Computed values

compound & space group & system & method & remark & result & measured \\
\hline
cubic indium phosphide & F$\bar{4}$3m & ε$_{biax}$ = +2% in the (001) plane & GGA-PBE & doubtful: the gap is so narrow that the bands may be inverted & reciprocal of the direction-averaged inverse hole effective mass 0.056 m0 & unstrained InP (zincblende, F-43m): hole mass 0.6 m_e \\
cubic perovskite CaSnO3 & Pm-3m & - & PW91 & - & lowest optical-branch frequency at the BZ center (negative for an imaginary mode) -144.0 1/cm & - \\
As1 Nb3 P2 & Cm & Cm configuration, 25% heteroatomic pairs & PET-OMAD-S (machine-learned potential) & - & relative energy vs. the Cm ordering with 42% heteroatomic pairs -4.008 meV atom⁻¹ & - \\
ordered W$_{0.5}$Mo$_{0.5}$S$_2$ & - & two-dimensional (2D) nanosheet, uniaxial strain ε$_{yy}$ = +1%, y in-plane and ⊥ shortest lattice vector & MACE-MPA-0 (machine-learned potential) & - & strain energy per atom 1.281 meV atom⁻¹; uniaxial membrane stress (negative in compression) 1.393 N/m & - \\